formula; space group; functional; volume [A^3/atom]
SrMgN2; P63/mmc; r2SCAN; 13.7
Cs4Ni3PdO8; Amm2; r2SCAN; 22.4
ScFe6Ge4As2; P6/mmm; PBE; 14.1
Ba2AgReO6; Fm-3m; r2SCAN; 15.0
Cr2V5O8; C2/m; r2SCAN+U; 10.4
KBaTa2O6; Fm-3m; r2SCAN; 13.2
Pb3(PF6)F5; P1; r2SCAN+rVV10; 14.0
LuZn3; P63/mmc; r2SCAN; 17.3
RbBeNbO4; P63; r2SCAN; 16.3
Ba2BiO3I; P21; r2SCAN+rVV10; 24.3
RbTlPbO2; C2/m; r2SCAN+rVV10; 21.7
Li6CuN3; P2/c; r2SCAN; 12.4
Zn7Ga6; R-3; LDA; 15.2
HoInH; P4/mmm; r2SCAN; 17.7
CoF (cobalt monofluoride); Fm-3m; r2SCAN+U; 11.3
Sr2NiIr3; P63/mmc; r2SCAN; 18.6